* Ti3MoGa2 [Cmmm], (010) surface, 12.9 Å film: DFT (PBEsol) work function 4.36 eV
* Ga₂InP₃ [C2/m, no. 12], (100) slab, d_slab = 6.0 Å: hybrid DFT (HSE06) electron affinity 3.80 eV
* Fe₃Mn₅Nb₈ [Pm3̄m, no. 221]: DFT (LDA) (remark: doubtful: it includes the strain energy of another functional's geometry) energy of mixing from NbMn and NbFe in the Pm-3m structure 3.874 meV/atom
* silver chloride [P4₂/mnm, no. 136], (110) slab, d_slab = 12.5 Å: DFT (PBEsol) (remark: doubtful: the cells may differ in a second way, such as a distortion that only some of them made, so their differences needn't come from the stated change) ionization energy 6.27 eV; vs observed: AgCl (Fm-3m): ionisation energy = 6 eV (photoemission threshold)
* ULaAs₂ [P4/mmm, no. 123]: HISS theoretical band gap 0.00 eV
* SnPb₆S₇ [R3̄, no. 148]: DFT (LDA) elastic constant C33 96.44 GPa, elastic constant C44 57.87 GPa, Poisson's ratio (Hill average) 0.258
* Y₂MgSe₃ [I4/mmm, no. 139]: DFT (r2SCAN) volume 23.0 Å³/atom
* Tl₂O₂ClBr [Pmm2, no. 25], sheet, 2 layers thick: MS1 (remark: doubtful) hole mass (harmonic mean over directions) 2.001 m_e
* InIr₄Sr₂Sb₃ [P4̄m2, no. 115], neutral Sb vacancy (V_Sb) (5-fold site), 40-atom host supercell: r2SCAN-L density of states within about 0.4 eV of the Fermi level 0.549 states/eV per atom
* MoWSe₂Te₂, sheet: DFT (PBEsol) electron affinity 3.80 eV
* Pt₂RhRu₅ [P3m1, no. 156], (112̄0) slab, d_slab = 6.8 Å: DFT (PBEsol) theoretical band gap 0.00 eV
* ordered Sn₁.₅Si₁.₅N₄ [Pm, no. 6]: MACE-MPA-0 (machine-learned potential) shear modulus (Hill average) 52.02 GPa, Young's modulus (Hill average) 138.6 GPa, highest zone-centre vibration of the computed cell 853.3 cm⁻¹, energy of mixing from Si3N4 and Sn3N4 in the P63/m structure 84.51 meV/atom, Poisson's ratio (Hill average) 0.332, Vickers hardness (empirical estimate) 7.855 GPa
* MnFrBr₃ [P6₃/mmc, no. 194]: MS0 (remark: not the ground state) largest spin moment on one atom 4.532 μB
* Na2ThF6 [P-31m], (11-20) surface, 5.6 Å film: HSE12+SOC theoretical band gap 8.41 eV
* Co₄Ir₃ [R3m, no. 160], (112̄0) slab, d_slab = 6.6 Å: DFT (r2SCAN) (remark: doubtful) work function 4.58 eV
* Mg2NiO3 [P-3m1], (11-20) surface, 8.9 Å film: PBEsol+DMFT largest lasting moment of a d shell in the paramagnet 1.903 μB, largest instantaneous moment of a d shell 1.929 μB